cotunnite-type BaH2(1 0 0), thickness t = 6.6 Å | DFT-r2SCAN | calculated bandgap energy: 3.07 eV
Si2CO2 [I-4m2, No. 119] | revPBE+D3(BJ) | E_form: -1.56 eV per atom
MgAl3 [Cmmm, No. 65], tin atom occupying a magnesium lattice site (Sn_Mg), 1-in-8 replacement | DFT-PBEsol | unit-cell parameter a: 5.871 angstrom | b lattice parameter: 8.227 angstrom | c lattice constant: 2.924 angstrom | average distance from the impurity site to the 12 nearest atoms: 2.963 angstrom | change in cell volume per atom: 0.848 %
HfS3 [P21/m, No. 11], two-dimensional structure, 2 monolayers | PBE+D3(BJ) | ionization potential (IP): 5.89 eV
V2Mn(0001) [P-3m1, No. 164], thickness t = 10.4 Å | DFT (LDA) (remark: doubtful) | work function φ: 3.94 eV
InSbSeTe2 [R3m, No. 160], two-dimensional structure, 3 monolayers | DFT (LDA) | calculated Eg^dir: 0.491 eV
Al3As2Sb [P3m1], neutral Sb vacancy (site 2 of 2), 36-atom cell | PBE0 (remark: doubtful) | total spin moment per cell: 0.985 μ_B
Rh2NiPtPb8 [P422, No. 89] | PET-OMat-S (machine-learned potential) | E_form: -0.04 eV per atom
PtCuAl4 [Cmme] | DFT-PBE | unit-cell parameter a: 5.238 angstrom | b lattice parameter: 8.598 angstrom | c lattice constant: 8.436 angstrom | theoretical density: 6.408 g cm⁻³ | nearest-neighbor distance averaged over all atoms: 2.599 angstrom | minimum atomic pair distance r_min: 2.576 angstrom
PTaC2 [R3m], (11-20) surface, 12.1 Å film | DFT-PBE | calculated bandgap energy: 0.00 eV
Ag2CuSn [Pmn21], (100) surface, 4.7 Å film | DFT-PBEsol | work function φ: 4.56 eV
ordered W0.5Mo0.5Ge0.5Si1.5(1 1 0) [P4mm, No. 99], thickness t = 9.1 Å | PW91 | electronic density of states near the Fermi level (within about 0.2 eV): 0.500 states/eV per atom